First-principles data

compound	symmetry	case	theory	remark	result
SnZrPtSTe₄Se	Cm	-	PBEsol	doubtful: the cell and its end members may not have kept one structure	energy of mixing from SnPt2STe4Se and SnZr2STe4Se in the Cm structure 8.776 meV/atom
TaMn₂Co₃	Cmmm	-	MACE-MPA-0 (machine-learned potential)	-	shear modulus (Hill average) 73.48 GPa; Young's modulus (Hill average) 195.1 GPa; Poisson's ratio (Hill average) 0.328; longitudinal speed of sound in a polycrystal 5.331 km/s; transverse speed of sound in a polycrystal 2.699 km/s; elastic Debye temperature 384.8 K
Mg₄La₂PtAg(010) surface	Amm2	6.6 Å thick film	r2SCAN	-	work function 3.17 eV
CuAgZnSiS₂Te₂	C2	-	optB88-vdW	-	density of states within about 0.4 eV of the Fermi level 0.070 states/eV per atom